At the LAK on r2SCAN geometries level, an In atom (with a share of the trapped electrons; neighbours O at 2.07, 2.28, 2.29 and 2.37 Å; nearest metal Zn at 2.73 Å; 2.83 Å from the defect) at interstitial H (charge -1; as a hydroxyl; nearest metals Zn at 2.4 Å, Ga at 2.4 Å, Ga at 2.5 Å, Ga at 2.6 Å and In at 2.7 Å) in InGaZnO<sub>4</sub> (amorphous, low density, 5.53 g/cm³) (remark: such values missed their lab check, which had only other elements; a learned potential made the glass; metals trap two of the electrons, and in HSE06 such forms are almost never as stable as charge +1; includes a lasting rearrangement of the glass) shows a ¹¹⁵In NMR quadrupolar coupling parameter C_Q of -343 MHz and a quadrupolar asymmetry of 0.20.